* H at the Σ5 (210)[001] symmetric tilt grain boundary in bcc W, one solute atom per 0.90 nm²: DFT (r2SCAN) (remark: not checked against measurements) interstitial-solute surface segregation energy, bulk W reference, as-cleaved solute position (negative for favorable segregation) -1.70 eV